Computed values

GaN, complex of Mn on the Ga site and a native N interstitial, charge +1, spin 2, about Cs symmetry, nucleus: Ga with 4 N at 1.94 to 1.97 Å, 3.16 Å from the atom with the most spin, mean of 2 alike by DD-PBE0 on HSE06 geometries (remark: a state with opposed spins is lower; not HSE06's ground state; the sign means little, as η is near 1) => CQ(⁶⁹Ga) 7.14 MHz